First-principles data

Si(100)-(2×1) slab fully H-capped at the dimers, one H per dimer atom, etch step (*Si)2(*SiH)SiH + NH3(g) → (*Si)2SiH(NH2) + *SiH2 (NH3 breaking the Si-Si dimer bond), 1.18 nm² supercell | ωB97M-V//r2SCAN+rVV10 (remark: not checked against measurements) | adsorption energy before reaction (negative if bound): -0.26 eV | reaction energy (from the separated reactants to the product): -0.46 eV
OH-terminated α-cristobalite SiO2(101), 4.9 single SiOH/nm², reaction O-SiMe3* + Hf(NEtMe)4 → O-Hf(NEtMe)3* + SiMe3(NEtMe) (inhibitor's displacement; following O-H* + SiMe3(NMe2) → O-SiMe3* + HNMe2; the grafted Si is bonded to one O of the surface), 1.63 nm² supercell | r2SCAN+rVV10 (remark: not checked against measurements) | adsorption energy before reaction (negative if bound): -1.14 eV | reaction energy (from the separated reactants to the separated products, at the best site found): -1.05 eV
β-Si3N4(0001) with 6.0 NH2 and 6.0 NH per nm², reaction N-AlMe2* + NH3 → N-AlMe(NH2)* + CH4 (co-reactant's ligand exchange; following N-H* + AlMe3 → N-AlMe2* + CH4; the grafted Al is bonded to one N and two NH2 of the surface), 1.50 nm² cell | ωB97M-V//r2SCAN+rVV10 (remark: not checked against measurements) | adsorption energy before reaction (negative if bound): -0.38 eV | reaction energy (from the separated reactants to the separated products): -0.82 eV | reaction energy (from the separated reactants to the separated products, at the best site found): -1.21 eV | reaction energy (from the separated reactants to the adsorbed products, before desorption): -0.97 eV | desorption energy of the gaseous product: 0.15 eV
pristine monoclinic HfO2(-111), etch step *HfBr + HBr(g) → *HfBr-Br + H (on 1 O) (HBr splitting its H-Br bond; once the site has reacted with 1 HBr), 1.31 nm² supercell | r2SCAN+rVV10 (remark: not checked against measurements) | adsorption energy before reaction (negative if bound): -0.78 eV